LAK on r2SCAN geometries predicts that an In atom (bonded to 5 O and 1 H; to 6 O without the defect; 2.08 Å from the defect) at an O vacancy holding one H (charge +1; as H on metal; the missing O was bonded to 2 In and 2 Zn; nearest metals Zn at 2.0 Å, In at 2.1 Å, Zn at 2.1 Å, In at 2.5 Å and Zn at 2.9 Å) in a-InZnO (In:Zn = 1:2) (remark: such values missed their lab check, which had only other elements; a learned potential made the glass) has a ¹¹⁵In C_Q of 145 MHz. LAK on r2SCAN geometries gives an In atom (bonded to 5 O; 3.70 Å from the defect) at interstitial H (charge -1; as a hydroxyl; nearest metals Ga at 2.5 Å, In at 2.6 Å, In at 2.7 Å, Zn at 2.8 Å and In at 2.8 Å) in amorphous indium gallium zinc oxide with an atomic ratio of In:Ga:Zn = 3:1:1 (remark: such values missed their lab check, which had only other elements; a learned potential made the glass; it may ionize in a larger cell; metals trap two of the electrons, and in HSE06 such forms are almost never as stable as charge +1) a ¹¹⁵In C_Q of 216 MHz. HSE06 on r2SCAN geometries predicts that an In atom (neighbours O at 2.06, 2.08, 2.10, 2.19 and 2.20 Å; nearest metal Ga at 3.24 Å; 2.18 Å from the defect) at an O vacancy (charge +2; the missing O was bonded to 4 In; nearest metals In at 2.2 Å, In at 2.4 Å, In at 2.7 Å, In at 2.7 Å and In at 3.3 Å) in a-InGaO (In:Ga = 3:1) (remark: such values missed their lab check, which had only other elements; a learned potential made the glass; includes a lasting rearrangement of the glass) has a ¹¹⁵In C_Q of 234 MHz and an electric-field-gradient (EFG) asymmetry η of 0.86. HSE06 on r2SCAN geometries gives an In atom (bonded to 6 O at 2.02 to 2.60 Å) in amorphous In-Ga-Zn oxide (In:Ga:Zn = 3:2:1) (defect-free, quenched sample 8) (remark: such values missed their lab check, which had only other elements; a learned potential made the glass) a ¹¹⁵In C_Q of 331 MHz. LAK on r2SCAN geometries gives an In atom (bonded to 5 O and 1 H; to 6 O without the defect; 2.06 Å from the defect) at an O vacancy with one H 3.4 Å away (charge -1; as H on metal; the missing O was bonded to 3 In and 1 Zn; the metals nearest to the vacant site are In at 1.7 Å, In at 2.0 Å, In at 2.4 Å, In at 2.5 Å and Zn at 3.7 Å) in a-InZnO (In:Zn = 5:1) (remark: such values missed their lab check, which had only other elements; a learned potential made the glass; the structure isn't a minimum in HSE06; it may ionize in a larger cell; metals trap two of the electrons, and in HSE06 such forms are almost never as stable as charge +1; the sign means little, as η is near 1) a ¹¹⁵In C_Q of -242 MHz. LAK on r2SCAN geometries predicts that an In atom (bonded to 6 O; 2.56 Å from the defect) at interstitial H (charge +1; as a hydroxyl; nearest metals Zn at 2.3 Å, In at 2.6 Å, In at 2.7 Å, In at 2.8 Å and In at 3.0 Å) in a-InZnO (In:Zn = 2:1) (remark: such values missed their lab check, which had only other elements; a learned potential made the glass; the sign means little, as η is near 1) has a ¹¹⁵In C_Q of -212 MHz. HSE06 on r2SCAN geometries predicts that an In atom (bonded to 5 O and 1 H; to 5 O without the defect; 2.38 Å from the defect) at an O vacancy holding one H (charge -1; as H on metal; the missing O was bonded to 3 In; nearest metals In at 1.7 Å, In at 1.9 Å, In at 2.2 Å, In at 3.3 Å and In at 3.7 Å) in amorphous In₂O₃ (remark: such values missed their lab check, which had only other elements; a learned potential made the glass; the structure isn't a minimum in HSE06; it may ionize in a larger cell; metals trap two of the electrons, and in HSE06 such forms are almost never as stable as charge +1) has a ¹¹⁵In C_Q of 279 MHz. r2SCAN predicts that an In atom (neighbours O at 2.08, 2.14, 2.24 and 2.28 Å; H at 1.87 Å; nearest metal In at 3.12 Å; 1.87 Å from the defect) at an O vacancy holding one H (charge +1; as H on metal; the missing O was bonded to 3 In and 1 Zn; nearest metals In at 2.2 Å, In at 2.3 Å, Zn at 2.7 Å, In at 2.7 Å and Zn at 3.6 Å) in amorphous indium gallium zinc oxide with an atomic ratio of In:Ga:Zn = 10:1:1 (remark: such values missed their lab check, which had only other elements; a learned potential made the glass) has a ¹¹⁵In C_Q of 139 MHz and an electric-field-gradient (EFG) asymmetry η of 0.59.